First-principles data

Calculations on Pt2Bi (space group P4/nmm) (-0.5% biaxial strain in the (100) plane) with PET-OMAD-S (machine-learned potential) yield a strain energy per atom of -0.033 meV per atom and a mean in-plane stress σ$_{∥}$ (positive = tensile) of 0.015 GPa. With revPBE+D3(BJ), we obtain for In$_{3}$PAsSb (space group #44) an arithmetic mean of the Voigt and Reuss shear moduli of 23.97 GPa, a Hill Young's modulus E$_{H}$ of 62.77 GPa, a ν (Hill average) of 0.309, a theoretical Vickers hardness (H$_{v}$, empirical model) of 3.620 GPa, a polycrystalline P-wave velocity of 4.024 km/s and a speed of sound (shear waves, polycrystal) of 2.115 km/s. Measurements on In0.5Al0.5N (alloy, wurtzite, P63mc) find an optical gap of 2.56 eV (film, sputtered on sapphire, degenerate n-type 10^20-10^21 cm-3, Burstein-Moss shifted). With HSE06@PBE, we obtain for ordered In$_{0.5}$Al$_{0.5}$N (space group #8) (-0.8% equibiaxial strain in (001)) a theoretical electronic band gap of 2.25 eV. Experiment gives CaTiO3 (orthorhombic perovskite, Pnma) at ambient pressure a smallest direct gap of 3.5 eV (Gamma-Gamma, approximate). Calculations on cubic calcium titanium oxide (P = 6 GPa) with GW (G0W0@PBE) yield a theoretical E$_{g}$^dir of 3.925 eV.